formula & space group & method & remark & result \\
\hline
Ru2TiMoSi4 & Pm & r²SCAN & doubtful & ρ(300 K) 152 uOhm cm \\
NaLiNb$_{2}$S$_{4}$ & P$\bar{3}$m1 & r²SCAN & - & calculated direct band gap 1.598 eV \\
PbGe$_{2}$ & C2/m & HSE & - & V/N 28 Å³/atom \\
CaAu$_{2}$Si$_{2}$ & Fmmm & r²SCAN & - & DOS within ~0.4 eV of E$_{F}$ 0.280 states/eV per atom \\
Ni$_{3}$Au$_{3}$Ag$_{2}$ & Fmm2 & HSE & doubtful: the cell isn't fully relaxed & net spin moment 0.2 μ_B/atom \\
Mg$_{3}$Zn$_{3}$S$_{2}$Se$_{2}$Te$_{2}$ & C2 & r²SCAN+SOC & - & ΔH$_{f}$ -1.1 eV per atom \\
InOF & P2$_{1}$/c & r²SCAN & - & mean In-site bond distance (CN = 7) 2.229 Å \\
Al$_{2}$Se$_{5}$ & I4/m & SOGGA11-X & - & calculated band-gap energy 3.9 eV \\